First-principles data

Calculations on NaLi2BN2 (space group P4_2/mnm) with DFT-PBE yield a heat of formation of -0.68 eV atom⁻¹.
With HSE06+D3, we obtain for Na2AuO2 (space group Ibam) a heat of formation of -0.78 eV atom⁻¹.
Calculations on CrPtSb (space group F-43m) with DFT (r2SCAN) yield a heat of formation of -0.34 eV atom⁻¹.
Calculations on KTlHfCl6 (space group Pc) with HSEsol yield a heat of formation of -1.90 eV atom⁻¹.
With DFT-PBE, we obtain for PbCuF6 (space group P-1) a heat of formation of -1.74 eV atom⁻¹.
Calculations on UNBr (space group Pmmn) with r2SCAN+rVV10 yield a heat of formation of -1.73 eV atom⁻¹.
With DFT-PBE, we obtain for LiBeBO3 (space group P-1) a heat of formation of -2.50 eV atom⁻¹.
Calculations on HSi2O3Cl (space group Cm) with optB86b-vdW yield a heat of formation of -2.07 eV atom⁻¹.
Calculations on LiBaLaWO6 (space group C2/c) with hybrid DFT (HSE06) yield a heat of formation of -2.78 eV atom⁻¹.
With r2SCAN+rVV10, we obtain for KTi2VO6 (space group P-1) a heat of formation of -3.04 eV atom⁻¹.
Calculations on Li2FeOSe (space group I4/mmm) with DFT (r2SCAN) yield a heat of formation of -1.41 eV atom⁻¹.
Calculations on BaSc2ZrSe6 (space group P312) with r2SCAN+rVV10 yield a heat of formation of -1.94 eV atom⁻¹.
Calculations on Tl2HfO3 (space group Pnma) with DFT (r2SCAN) yield a heat of formation of -2.18 eV atom⁻¹.
With DFT (r2SCAN), we obtain for Yb3SbN (space group Pm-3m) a heat of formation of -1.32 eV atom⁻¹.
Calculations on VN2Br2 (space group Immm) with r2SCAN+rVV10 yield a heat of formation of -0.82 eV atom⁻¹.
With DFT-PBE, we obtain for half-Heusler TaCoSn a heat of formation of -0.28 eV atom⁻¹.